1. hexagonal lanthanum(0001)/hafnium disulfide (0001) stack: r²SCAN+rVV10 (remark: this method failed a lab check: work of separation) work of separation W_sep 2.31 J m⁻²
2. CuBSe2(101)/aluminum phosphide (110) stack: r²SCAN+rVV10 work of separation W_sep 1.26 J m⁻², minimum interfacial distance 2.16 angstrom, interfacial dipole -0.15 eV
3. Cmcm Sr3Sn2O7(100) on P-421m BaTe3(001): r²SCAN+rVV10 work of separation W_sep 0.38 J m⁻², minimum interfacial distance 2.21 angstrom, interfacial dipole -1.76 eV
4. neodymium antimonide (100)/AuSn(10-11) stack: r²SCAN+rVV10 work of separation W_sep 1.27 J m⁻², minimum interfacial distance 2.78 angstrom, contact potential difference -0.67 eV
5. molybdenum diselenide (0001)/thallium iodide (010) stack: r²SCAN+rVV10 work of separation W_sep 0.31 J m⁻², minimum interfacial distance 3.53 angstrom, interfacial dipole 0.01 eV
6. silver cobalt oxide (0001)/Ba2ZrS4(001) stack: r²SCAN+rVV10 work of separation W_sep 1.49 J m⁻², minimum interfacial distance 2.37 angstrom, interfacial dipole 1.37 eV
7. potassium(110) on a calcium oxide (001) substrate: r²SCAN+rVV10 (remark: this method failed a lab check: a work of adhesion's change between two substrates) work of separation W_sep 0.18 J m⁻², W_adh (upper limit 2 × metal surface energy) 0.18 J m⁻², Young's contact angle 68 °
8. P63/mmc BN(0001) on F-43m ZnS(110): r²SCAN+rVV10 work of separation W_sep 0.26 J m⁻², minimum interfacial distance 3.30 angstrom, interfacial dipole -0.21 eV